First-principles data

2×2 adatom structure of clean Si(111), reaction SiH2I2(g) → SiH2I* + I* (dissociative adsorption; SiH2I goes to the Si rest atom and I to the Si adatom) at an adatom and the nearest rest atom (bare Si and bare Si), 1.54 nm² slab cell
functional: RPBE//r2SCAN+rVV10
remark: not checked against measurements
adsorption energy before reaction (negative if bound): 0.16 eV
reaction energy with the separated reactants as the zero of energy, to the product: -1.52 eV

α-cristobalite SiO2(101) slab with 4.9 single Si–OH groups per square nanometer of surface, reaction O-Zr(C5H5)(NMe2)2* + H2O2 → O-Zr(C5H5)(NMe2)(OOH)* + HNMe2 (co-reactant's ligand exchange; following O-H* + ZrCp(NMe2)3 → O-Zr(C5H5)(NMe2)2* + HNMe2; the grafted Zr is bonded to one O of the surface), periodic cell with a 1.63 nm² cross section
functional: rev-vdW-DF2//r2SCAN+rVV10
remark: not checked against measurements
reactant adsorption energy (negative if bound): -0.38 eV
net energy change from isolated reactants to isolated products: -0.69 eV
ΔE from infinitely separated reactants to infinitely separated products for the best of the sites tested: -0.95 eV
net energy change for adsorption plus surface reaction, starting from separated reactants and excluding product desorption: -1.24 eV
E_des of the gas-phase product: 0.55 eV

clean GaAs(110), reaction CCl4(g) → CCl3* + Cl* (dissociative adsorption; CCl3 goes to the As atom and Cl to the Ga atom) at two top atoms that face each other across a trough (bare Ga and bare As), 1.35 nm² cell
functional: rev-vdW-DF2//r2SCAN+rVV10
remark: not checked against measurements
adsorption energy before reaction (negative if bound): -0.38 eV
reaction energy with the separated reactants as the zero of energy, to the product: -1.29 eV

α-Al2O3(0001) bearing 15.3 bridging OH per nm² (hydroxylated), reaction O-H* + Zr(OMe)4 → O-Zr(OMe)3* + MeOH (first ligand exchange), periodic cell with a 1.37 nm² cross section
functional: RPBE//r2SCAN+rVV10
remark: not checked against measurements
reactant adsorption energy (negative if bound): 0.28 eV
net energy change from isolated reactants to isolated products: -0.06 eV
ΔE from infinitely separated reactants to infinitely separated products for the best of the sites tested: -0.08 eV
net energy change for adsorption plus surface reaction, starting from separated reactants and excluding product desorption: 0.00 eV
E_des of the gas-phase product: -0.06 eV

β-Si3N4(10-10) with 4.5 NH2 and 4.5 NH per nm², etch step (*N)2Si(OH)2 + H2O(g) → (*N)Si(OH)3 + *NH (H2O breaking the Si-N back bond; once the site has reacted with 1 H2O), 1.32 nm² cell
functional: HSE06-D3(BJ)//r2SCAN+rVV10
remark: not checked against measurements
reactant adsorption energy (negative if bound): -0.62 eV
product energy minus the sum of the isolated reactant energies: -0.18 eV
ΔEr for the best of the sites examined (separated reactants to product): -0.45 eV

otherwise H-saturated Ge(001)(2×1), reaction GeH3CH3(g) → GeH2CH3* + H* (dissociative adsorption) at the two atoms of one dimer (bare Ge and bare Ge), 2.56 nm² slab cell
functional: rev-vdW-DF2//r2SCAN+rVV10
remark: not checked against measurements
adsorption energy before reaction (negative if bound): -0.47 eV
reaction energy with the separated reactants as the zero of energy, to the product: -1.50 eV

InN (0001) growth surface, 2×2, with N adatoms and H surface coverage, reaction B(C2H5)3(g) + H* → B(C2H5)2* + C2H6(g) (exchange with a surface group; the molecule's C atom bonds to the surface group's H atom, and the rest of the molecule stays on the surface) at a surface N adatom, 1.30 nm² slab cell
functional: HSE06-D3(BJ)//r2SCAN+rVV10
remark: not checked against measurements
adsorption energy before reaction (negative if bound): -1.72 eV
E(separated products) − E(separated reactants): -1.59 eV
E_rxn with the gaseous product still adsorbed, relative to the separated reactants: -1.94 eV
desorption energy of the gas-phase product: 0.35 eV

fluorinated monoclinic HfO2(-111), with 18.3 F per nm², ligand transfer F* + SiFCl3 → Cl* + SiF2Cl2, which hands Cl to a top Hf atom (originally bonded to 5 F and 3 O), 1.31 nm² cell
functional: ωB97M-V//r2SCAN+rVV10
remark: not checked against measurements; the starting site has a lower form; the surface is metastable, as it has a lower form
adsorption energy before reaction (negative if bound): -0.63 eV
energy change from the separated reactants to the products as adsorbed, desorption not included: -0.22 eV
overall reaction energy for the lowest-energy surface structure found, separated reactants to separated products: -0.16 eV